The reaction O-[C4H12NSi]* + WF6 → O-WF5* + [C4H12NSi]F at a full inhibitor layer of bis(dimethylamino)dimethylsilane (bound by SiMe2(NMe2)2 + H* → SiC4H12N* + C2H7N; 1.8 per nm²), less one molecule per cell, on amorphous Al$_{2}$O$_{3}$ with 7.2 OH per 100 Å² of surface (simulation cell cross-section 1.11 nm²) was studied in r2SCAN+rVV10 (remark: not checked against measurements; one patch of a glass that a learned potential made; other bonds change too; the slab has a lower form), where its reaction energy from the separated reactants to the adsorbed products equals -1.33 eV and its overall energy change of reaction from isolated reactants to isolated products equals -0.58 eV.
Sc on Ti's site in rutile TiO2 (P42/mnm) (with the pure elements as reservoirs) was studied in HSE06 (remark: a hybrid suits this metal reservoir poorly; not checked against measurements), where its defect formation enthalpy with the Fermi energy at midgap equals 0.10 eV, its preferred defect charge q with the electron chemical potential at mid-gap equals -1 e, its E$_{f}$(q = +1, E$_{F}$ = E$_{VBM}$) equals 1.12 eV and its E$_{f}$(q = -1, E$_{F}$ = E$_{VBM}$) equals 1.81 eV.
Within HSE06 on r2SCAN geometries, 3C-SiC (F-43m) with Ge on 3.12% of the Si sites (1.5×10²¹ cm⁻³) (periodic array of neutral dopants, at the undoped r2SCAN lattice, no spin-orbit coupling) (remark: not checked against measurements) is found to have a doping-induced valence band edge shift (aligned at the host cores) of 0.009 eV, a spectral weight retained by the valence band edge of 99 %, a proportion of the VBM wavefunction residing on Ge of 1.3 %, a doping-induced conduction band edge shift (aligned at the host cores) of 0.019 eV, a CBM spectral weight of 99 % and a Ge character at the bottom of the conduction band of 2.4 %.
the gas-phase reaction Si(CF3)(NMe2)3 → Si(CF3)(NMe2)2 + NMe2 was studied in ωB97M(2)//PBE0-D3(BJ) (remark: not checked against measurements), where its BDE at 298 K equals 419.7 kJ/mol.
Within CCSD(T)//ωB97X-D3(BJ), gaseous In(SiH3)3 (name: tris(silyl)indium) (remark: not checked against measurements) is found to have an ionisation energy (vertical) of 8.83 eV, an adiabatic IP of 8.02 eV, an EA_v of 1.20 eV, an adiabatic electron affinity (EA_a) of 1.48 eV and an anion vertical electron detachment energy (VEDE) of 2.04 eV.
an O vacancy holding one H in amorphous In-Zn oxide (In:Zn = 1:2) (charge -1, with H bonded to Zn at 1.67 Å, In at 2.04 Å, and 2.61 Å from the nearest O) was studied in r²SCAN (remark: a learned potential made the glass; this method's wavenumbers just missed their lab check), where its highest harmonic wavenumber of H equals 1486 cm-1 and its Bader atomic charge of H equals -0.51 e.
Within r²SCAN, TiSi$_{2}$ (Strukturbericht C54), (131) twin boundary, Ru on Si site (boundary solute density of one atom per 0.73 nm², a, b and c assigned from shortest to longest axis) (remark: not checked against measurements) is found to have a lowest segregation energy, referenced to a substitutional site in bulk TiSi$_{2}$ (negative values favour segregation) of -1.44 eV.
the gas-phase AlF$_{3}$ + AlH$_{3}$ ligand-exchange product complex before dissociation into AlHF$_{2}$ and AlH$_{2}$F (multiplicity: singlet) was studied in PBE0-D3(BJ)//ωB97X-D3(BJ) (remark: not checked against measurements), where its relative enthalpy at 298 K (vs. separated reactants) equals -205.0 kJ/mol.
Within transition-state theory on optB88-vdW//r2SCAN+rVV10, the reaction N-H* + MoO2Cl2 → N-MoO2Cl* + HCl at a full inhibitor layer of acetic acid (bound by AcOH + NH2* → C2H3O2* + NH3; 4.3 per nm²), less one molecule per cell, on a-Si$_{3}$N$_{4}$ surface bearing 4.3 NH$_{2}$ groups and 4.3 NH groups per nm² (1.16 nm² slab cell, gas phase at 10 Pa) (remark: not checked against measurements; its edge-sharing tetrahedra may be unusually reactive; one patch of a glass that a learned potential made; the slab has a lower form; with estimated vibrations) is found to have an E$_{a}$(from adsorbed state, 400 °C) in the Arrhenius rate law of 1.18 eV, a decadic logarithm of the rate coefficient in s⁻¹ for reaction out of the adsorbed state at 400 °C of 4.4, a lg(k$_{rev}$/s⁻¹), T = 400 °C of 9.9, an Arrhenius desorption energy E$_{des}$ of the gaseous product, T = 400 °C of 0.40 eV, a log10 of the first-order rate constant for desorption of the gaseous product in s⁻¹ at 400 °C of 12.4 and a log10 γ (γ = reaction probability per collision) at 400 °C of -3.7.
Within r2SCAN+rVV10, the rutile phase of TiO$_{2}$ ((111) film strained 50% of the way to the lattice of SnO2, space group Cc, the ideal rutile cell's axes a ≤ b) (remark: not checked against measurements) is found to have a lattice parameter a of 4.656 Å, a unit-cell edge length b of 4.656 Å, a lattice constant c of 2.956 Å, a V/Z of 32.01 Å^3 and a largest absolute difference between a cell angle and 90° of 1.7 deg.
Within r2SCAN+rVV10 in VASP, atomic N adsorbed on hydroxylated wurtzite ZnO(0001), with 5.6 bridging OH per nm² (adsorbate loading of 0.92 per nm²) (remark: not checked against measurements; the slab has an unscreened polarization field; a bond of the surface opens) is found to have an adsorption energy (negative if bound) of -1.83 eV and an adsorption energy per half N$_{2}$ molecule consumed, free N$_{2}$ as reference of 2.95 eV.
Within r2SCAN-D4//ωB97X-D3(BJ), gaseous Rh(O2CH)⁺ (doublet, cation of: (formato)rhodium) is found to have a quartet-state electronic energy with respect to the doublet state of 0.19 eV.
Within r²SCAN, substitutional Al at the Hf site in an amorphous HfO$_{2}$ stack between TiN(001) electrodes (distance to the outermost electrode plane 8.8 Å, interface 2, in am-HfO$_{2}$, coordination 6 O, sheet density 8.6×10¹³ cm⁻²) (remark: one site in one model; not checked against measurements) is found to have a formation energy at the electrode's Fermi level, against fcc Al and hcp Hf of 1.04 eV.
the Xe–Au pair (neutral atoms, isolated) (lowest electronic state found, unrestricted calculation) was studied in scalar-relativistic r2SCAN, where its N↑ − N↓ at 1.6 Å separation equals 1, its N↑ − N↓ at 1.8 Å separation equals 1, its N↑ − N↓ at 2 Å separation equals 1, its N↑ − N↓ at 2.2 Å separation equals 1, its N↑ − N↓ at 2.4 Å separation equals 1 and its N↑ − N↓ at 2.6 Å separation equals 1.
Sn adatom on free-standing monolayer 2H-WSe$_{2}$ was studied in r2SCAN+rVV10 + SOC (remark: such values missed their lab check), where its (2+/+) defect level above the top of the valence band equals -0.70 eV, its (2+/+) defect level below the bottom of the conduction band equals 2.11 eV, its (+2/+1) transition level referenced to vacuum equals -5.79 eV, its (+/0) defect level above the top of the valence band equals 0.26 eV, its donor ionization energy (+/0) equals 1.15 eV and its (+1/0) transition level referenced to vacuum equals -4.83 eV.
C15 CuBe$_{2}$ (no grain boundaries, completely diffuse surface scattering, orientation average) was studied in PBEsol + a Boltzmann size-effect model (remark: not checked against measurements; its bulk resistivity comes from a calculation that missed its lab check), where its film resistivity ρ at t = 5 nm, T = 295 K equals 16.2 μΩ-cm, its film resistivity ρ at t = 10 nm, T = 295 K equals 11.1 μΩ-cm, its film resistivity ρ at t = 20 nm, T = 295 K equals 8.19 μΩ-cm and its film resistivity ρ at t = 50 nm, T = 295 K equals 6.27 μΩ-cm.
Within harmonic transition-state theory on r2SCAN+rVV10//rev-vdW-DF2, the reaction MoCp(NO)* → Mo(NO)* + (Cp)* on Mo(111) (remark: the same calculation in rev-vdW-DF2 missed its lab check on barriers; a reactant or product has no intact minimum) is found to have a log₁₀(k_−1/s⁻¹), reverse step, per site with θ = 1 for each reacting adsorbate, T = 300 °C of 8.8.
An O atom (bonded to 1 In, 1 Ga and 2 Zn; to 1 Ga and 2 Zn without the defect; 3.94 Å from the defect) at an O vacancy (charge 0; the missing O was bonded to 3 Ga; nearest metals Ga at 1.7 Å, Ga at 1.9 Å, Ga at 2.4 Å, Ga at 2.8 Å and Zn at 3.3 Å) in amorphous InGaZnO4 (cooled at 3 K/ps) was studied in r²SCAN (remark: such values missed their lab check; a learned potential made the glass; the sign means little, as η is near 1), where its ¹⁷O QCC (C_Q) equals 2.16 MHz and its EFG tensor asymmetry equals 0.91.
The (111) extrinsic stacking fault in cubic InAs (F-43m) was studied in LDA on r2SCAN geometries, where its electron potential-energy step across the fault, towards the cation face equals 0.015 eV.
Within binary-encounter-Bethe (BEB) theory on Hartree-Fock orbitals with an ωB97M-V threshold, gaseous AsH (name: arsenic monohydride) (remark: not checked against measurements) is found to have a total electron-impact ionization cross section Q$_{ion}$(10 eV) of 0.136 Å², a total electron-impact ionization cross section Q$_{ion}$(12 eV) of 0.661 Å², a total electron-impact ionization cross section Q$_{ion}$(15 eV) of 1.64 Å², a total electron-impact ionization cross section Q$_{ion}$(20 eV) of 2.84 Å², a total electron-impact ionization cross section Q$_{ion}$(30 eV) of 4.18 Å² and a total electron-impact ionization cross section Q$_{ion}$(50 eV) of 4.82 Å².
HNMe2 adsorbed on AlN(0001), with NH2 on three in four of the top Al atoms and NH3 on the rest (coverage 1.00 × 10¹⁴ cm⁻², molecular state) was studied in ωB97M-V//r2SCAN+rVV10 (remark: not checked against measurements; the slab has an unscreened polarization field), where its adsorption energy (negative if bound) equals -0.49 eV.
Within PBEsol, the band of the Ge-H stretch of GeH bonded to three Si (one mode per cell) at the reacting site before the step Si-H* + MoO2Cl2 → Si-MoO2Cl* + HCl on H-passivated Si$_{0.5}$Ge$_{0.5}$(100)-2×1 surface with one H atom per dimer atom (supercell cross-section 1.2 nm²) (remark: not checked against measurements; one random arrangement of the alloy; rough, from few k-points) is found to have an infrared intensity per cell, sum of the two in-plane polarizations of 32 km/mol.
Within r²SCAN, Ru substituting for Al at the Σ3 (111)[1-10] symmetric tilt grain boundary in CsCl-type RhAl (substituting on the most open Al site, one solute atom per 0.61 nm²) (remark: not checked against measurements) is found to have a segregation energy E$_{seg}$ (zero: solute substituting in bulk RhAl, negative: bound) of -0.61 eV.
The band of the wag of CH2 bonded to C and N (mixed with the umbrella of CH3 bonded to C; 3 modes per cell) at the reacting site after the step N-H* + Hf(NEtMe)4 → N-Hf(NEtMe)3* + HNEtMe on (101) facet of SiO$_{2}$ (α-cristobalite) terminated by NH$_{2}$ at an areal density of 4.9 nm⁻² (supercell cross-section 1.6 nm²) was studied in PBEsol (remark: not checked against measurements; one of several forms of this termination; the product may have lower forms; rough, from few k-points), where its infrared intensity per cell, sum of the two in-plane polarizations equals 37 km/mol.
acidic Ge–Si hydrolysis (cluster: Ge(SiH$_{3}$)(OH)$_{2}$-SiH$_{3}$, model for: SiGe, etchant: aq. H$_{3}$O⁺) (3 further explicit waters, etchant at 1 mol/L, an alternative to the lowest path found, dissociative path) was studied in PBE0-D3(BJ)/SMD//B3LYP-D4 (remark: this method missed its lab check; rough, as a constrained structure stands in for a saddle; probably too high, as the hydronium must stay beside the bond; ωB97M-V's barriers for Ge and SiGe are far above those from measured etch rates), where its ΔG‡(25 °C, largest rise from reactants or any earlier minimum) equals 194.2 kJ/mol.
Within harmonic transition-state theory on RPBE//rev-vdW-DF2, *Rh(CH$_{2}$CHCH$_{2}$) + *O → *Rh(CH$_{2}$CHCH) + *OH on Rh(211) is found to have a base-10 logarithm of the per-site forward rate constant in s⁻¹ at 200 °C and unit coverages of -0.7, a base-10 logarithm of the per-site forward rate constant in s⁻¹ at 300 °C and unit coverages of 1.6, a base-10 logarithm of the per-site forward rate constant in s⁻¹ at 400 °C and unit coverages of 3.3 and a log₁₀(k_−1/s⁻¹), reverse step, per site with θ = 1 for each reacting adsorbate, T = 300 °C of 0.9.
The O-P pair (interstitial O and P on Al's site) in Al (Fm-3m) (108-site supercell, 3.18 Å apart, sharing 2 host neighbours, O beside 4 Al) was studied in r²SCAN, where its displacement of P from the ideal lattice site equals 0.33 Å.
cubic diamond (C) (T = 300 K, BTE-RTA) was studied in HSE06 (partly with r2SCAN force constants) + Boltzmann transport (3- and 4-phonon and isotope scattering), where its Λ$_{ph}$ at 10% cumulative κ$_{ph}$ equals 260 nm, its Λ$_{ph}$ at 50% cumulative κ$_{ph}$ equals 620 nm and its Λ$_{ph}$ at 90% cumulative κ$_{ph}$ equals 16000 nm.
The reaction Cl* + H* → HCl(g) (recombinative desorption; both atoms leave one Si atom) with both atoms from the first of two neighbouring top atoms that aren't dimerised (SiH-Cl and SiH-H) on otherwise H-covered Si(001)-2×1, strained by −3.0% in its plane (2.22 nm² cell) was studied in r2SCAN+rVV10, where its transition-state interatomic distance of the H–Cl bond made in the reaction equals 1.50 Å, its TS bond length of the Si–H bond that is cleaved equals 1.73 Å, its TS bond length of the Si–Cl bond that is cleaved equals 2.86 Å and its lower bound on the TS imaginary frequency equals 261 cm-1.
Within HSE06 on r2SCAN geometries, an O atom (bonded to 3 In; 3.80 Å from the defect) at an O vacancy (charge +2; the missing O was bonded to 3 In; nearest metals In at 2.1 Å, In at 2.2 Å, In at 2.3 Å, In at 3.2 Å and In at 3.3 Å) in In-Ga-Zn oxide (amorphous, 3:1:1 metal atomic ratio) (remark: such values missed their lab check; a learned potential made the glass) is found to have a ¹⁷O QCC (C_Q) of 5.74 MHz.
a substrate-free ZrO$_{2}$ film 5 cation layers thick, cut parallel to the (-111) plane of the monoclinic P21/c crystal (44 Å² surface cell, 3 H$_{2}$O added to each of the top and bottom faces) was studied in r2SCAN+rVV10 (remark: not checked against measurements), where its average cation Bader charge in cation layer 1 from the surface (averaged over both surfaces) equals 2.68 e, its average cation Bader charge in cation layer 2 from the surface (averaged over both surfaces) equals 2.68 e and its average cation Bader charge in cation layer 3 from the surface (averaged over both surfaces) equals 2.68 e.
The Ge-vacancy pair (GeGa–VGa) in beta-Ga$_{2}$O$_{3}$ (C2/m) (charge 0, spin 1, on the Ga site with 4 O at a mean 1.84 Å and the Ga site with 4 O at a mean 1.84 Å, about C2h symmetry, nucleus: O with 2 Ga at 1.98 Å, with the most spin, mean of 2 alike) was studied in HSE06, where its isotropic ¹⁷O HFCC equals -23.3 MHz, its electron–nuclear dipolar coupling constant T for ¹⁷O (A∥ = A$_{iso}$ + 2T) equals -67.9 MHz, its electric quadrupole interaction constant eQV_zz/h of O-17 equals -14.8 MHz, its asymmetry parameter of the electric-field-gradient (EFG) tensor equals 0.30, its net spin within the atom's Voronoi cell equals 0.936 electrons and its PAW-sphere s spin population of the atom equals 0.013 electrons.